Calculated properties

Formula  Symmetry  System  Functional  Remark  Result
bare Mo(110)  -  surface Mo atom (bonded to 10 Mo, and to 2 C of the adsorbate; 0.1 Å above the adsorbate-free surface's top heavy atom; one of 2 alike) beside intact adsorbed Pt(MeCp)Me3, coverage 0.89 per nm²  r²SCAN on r²SCAN+rVV10 geometries  partly dissociated, with a bond stretched by over 18%  Bader charge of Mo (ground state) 0.24 e; Bader charge of Mo (with the core hole, counting its charge) -0.21 e; range of the initial-state Mo 3d5/2 shifts over the like atoms (highest less lowest) 0.18 eV
Rh  Fm-3m, cubic  ledge along [011] on the (100)-oriented surface, obtained from the unreconstructed stepped (3 -1 1) surface with single-layer steps and 4.0 Å terraces  GGA-PBEsol  -  lowering of the step energy by relaxation (per period) 42 meV; number of missing neighbours per period (within 3.20 Å, beyond the terraces') 1; step period 2.67 Å; step height 1.89 Å
a 6-atom Ni cluster on Cu(100)  -  lowest form found, unreacted with the surface  r²SCAN+rVV10  this method missed its lab check  binding energy per atom against isolated adatoms (positive if bound) 0.66 eV; energy to detach one atom as an isolated adatom 1.02 eV; energy per atom relative to the bulk metal 0.76 eV; binding energy per atom against free atoms (positive if bound) 4.08 eV; energy to split into adsorbed clusters of 3 and 3 atoms 1.43 eV
W guest atoms at the symmetric (10-13)[1-210] tilt boundary of hcp Ru  -  taking the place of ruthenium atoms, 1.5 solute atoms per square nanometre  r²SCAN  -  shortest W-Ru distance 2.72 Å; Bader charge of the W solute 0.89 e; expansion normal to the boundary, relative to the clean one 0.01 Å
wurtzite CdS  P63mc, hexagonal  oxygen at the sulfur position  DD-RSH-CAM  a charge may not be stable  highest stable charge 2 e; lowest stable charge 0.00 e
gas-phase electron-impact dissociative ionization CrOCl3 + e⁻ → O⁺ + CrCl3 + 2e⁻  -  -  r²SCAN-D4//ωB97X-D3(BJ)  not checked against measurements  thermochemical threshold energy at 0 K 18.38 eV
fluorinated beta-Ga2O3(010), 11.6 F/nm²  -  reaction Ga(PMe3)* + 3 F* → Ga vacancy + GaF3(PMe3)(g) at a top Ga atom (originally bonded to 3 F and 2 O), 1.37 nm² supercell  r²SCAN+rVV10  not checked against measurements; the surface is metastable, as it has a lower form  desorption energy of the etch product 5.64 eV
orthorhombic Sb2Se3  Pnma  Ge on Sb's site, on the 4c site with 6 Se neighbours at a mean 2.95 Å  HSE  -  distance from the Ge atom to its nearest neighbour, Se (charge +3) 2.33 Å; displacement of the Ge atom from the lattice site (charge +3) 0.90 Å; distance from the Ge atom to its nearest neighbour, Se (charge -1) 2.57 Å; displacement of the Ge atom from the lattice site (charge -1) 0.06 Å
InGaZnO4 in the amorphous phase  -  Zn atom (bonded to 4 O; 2.57 Å from the defect) at an O vacancy holding one H (charge +1; as H on metal; the missing O was bonded to 2 Ga and 2 Zn; nearest metals Zn at 1.7 Å, Ga at 1.7 Å, Ga at 2.3 Å, Zn at 2.6 Å and Zn at 3.6 Å)  r²SCAN  not checked against measurements; a learned potential made the glass; without the cell's charged background, about 0.2 eV higher per unit of positive charge; with the core hole its sign may differ  initial-state Zn 1s binding-energy shift (relative to its element's mean in the defect-free film) 0.06 eV; initial-state Zn 1s binding-energy shift (relative to the same atom without the defect) -0.07 eV
gaseous RhF2(OH)⁻  -  doublet, anion of: difluoro(hydroxo)rhodium  PBE0-D3(BJ)//ωB97X-D3(BJ)  -  electronic energy of the quartet relative to the doublet 0.29 eV
neutral Os atom interacting with a neutral Au atom in vacuum  -  lowest potential curve found, separated-atom asymptote set to zero  scalar-relativistic LDA  not checked against measurements  interaction energy (1 Å apart) 319.8 eV; interaction energy (1.1 Å apart) 196.8 eV
[MoF2(OH)(H2O)3] dissolved in water  -  quartet state, octahedral geometry  ωB97M-V/SMD//B3LYP-D4 with no outer waters  -  intrinsic atomic orbital charge on Mo 1.50 e; mean intrinsic atomic orbital charge per F ligand -0.69 e; mean intrinsic atomic orbital charge per water ligand 0.16 e; intrinsic atomic orbital charge on the hydroxide ligand -0.61 e; intrinsic atomic orbital charge on the most positive H 0.439 e; spin population on Mo 2.78
single Rh adatom on free-standing monolayer h-BN containing a B monovacancy with its 3 edge atoms substituted by O  -  -  HSE06+rVV10 on r²SCAN+rVV10 geometries  not checked against measurements; a trap on the path costs more to leave  barrier to pass through the sheet from where it lands 1.65 eV
Ti substituting for Al at the Σ3 (112)[1-10] symmetric tilt grain boundary in CsCl-type RuAl  -  GB solute coverage = 4.59 atoms nm⁻²  PBEsol + Landauer transport  the same calculation in r2SCAN missed its lab check on pure metals' clean boundaries; may not be converged  specific resistance added to the clean boundary's 0.095 fΩ m²; specific resistance 0.717 fΩ m²; mean electron reflection probability 49.5 %; Landauer conductance per area 0.6903 ×10¹⁵ S/m²
diamond cubic Si  Fd-3m  Au on Si's site, charge +1, spin 1, about Cs symmetry, nucleus: Si with 4 Si at 2.34 to 2.36 Å, 3.88 Å from the atom with the most spin, mean of 2 alike  DD-PBE0 on HSE06 geometries  the ground state is unsure  net spin on the atom (in its Voronoi cell) 0.037 electrons
host O atom near the interface of a-Al2O3 on a-In3GaZn2O8  -  3.9 Å into the amorphous In3GaZn2O8 from interface 1, total charge +1, reaction: O-H → H on another O, sought towards the channel's middle  HSE06 + transition-state theory with a kT/h prefactor  one path at one site in one model; may include a change elsewhere in the stack; more than one step, with one saddle converged; not checked against measurements  log10 of the zero-point-corrected forward rate per second (at 125 °C) 5.2; log10 of the zero-point-corrected forward rate per second (at 400 °C) 8.6